* Na3WO4F (space group Pnma): r2SCAN shifted to the HSE06 gap direct-transition absorption onset at α = 1 × 10⁴ cm⁻¹ 7.02 eV, theoretical onset energy in excess of the band gap Eg 0.66 eV, direct-transition absorption onset at α = 10 × 10⁴ cm⁻¹ 7.06 eV, direct contribution to the absorption coefficient at 589 nm 0.00 per μm, limiting efficiency of a 0.5-micrometre-thick solar cell based on the direct absorption spectrum 0.0 %
* WMnCo (space group No. 74): r²SCAN Mn–Mn nearest-neighbor distance 2.34 Å, shortest Mn–Co bond length 2.36 Å, shortest W–Co bond length 2.76 Å
* GaSiF5 (space group No. 71): r²SCAN mean Ga Bader volume 23.3 Å³, mean Si Bader volume 2.4 Å³, mean F Bader volume 15.3 Å³
* SrAg7Al5 (space group No. 44): r²SCAN strontium electric field gradient (Vzz) 1.16 ×10²¹ V/m², strontium electric field gradient (EFG) asymmetry parameter 0.27, abs(CQ) for Sr 8.58 MHz, highest nuclear quadrupole resonance frequency of strontium 1.42 MHz
* Ba2Fe6O11 (space group No. 58): r2SCAN+U C44 22.8 GPa, C55 46.0 GPa, C66 45.2 GPa
* La2Ru2Zn15 (space group No. 166): r²SCAN shear modulus G 51.8 GPa, tensile modulus 132 GPa, Poisson's ratio σ 0.28, ρ 7.95 g cm⁻³, bulk modulus 97.7 GPa, universal anisotropy 0.11
* CrSnO4 (space group I-4m2): r2SCAN+U theoretical band gap in the presence of spin-orbit coupling 0.00 eV
* TiO2(B) (space group No. 12): r²SCAN dE_g/dP 16.0 meV/GPa, theoretical volumetric deformation potential of the energy gap -3.19 eV, theoretical hydrostatic deformation potential of the lowest direct gap (dE/d ln V) -3.45 eV, bulk modulus 199 GPa [expt.: TiO2 (rutile, P42/mnm): pressure slope of the gap = 11.9 meV/GPa (298 K, indirect edge, wavelength-modulated absorption); TiO2 (tetragonal): bulk modulus = 210 GPa (single crystal, adiabatic, ultrasonic)]
* ordered Sr0.5Ca0.5HfO3 (space group No. 44): r²SCAN dE_g/dP 6.8 meV/GPa, theoretical volumetric deformation potential of the energy gap -1.16 eV, theoretical hydrostatic deformation potential of the lowest direct gap (dE/d ln V) -1.16 eV, bulk modulus 170 GPa
* Ni2Rh (space group No. 71): r²SCAN real permittivity ε′ at 633 nm -16, imaginary part of the dielectric function at 633 nm 28
* CaYZn2 (space group No. 225): r²SCAN cell volume per atom 23.1 Å3/atom
* V2CrNi (space group No. 123): r²SCAN mean V Bader volume 10.8 Å³, mean Cr Bader volume 13.3 Å³, mean Ni Bader volume 14.6 Å³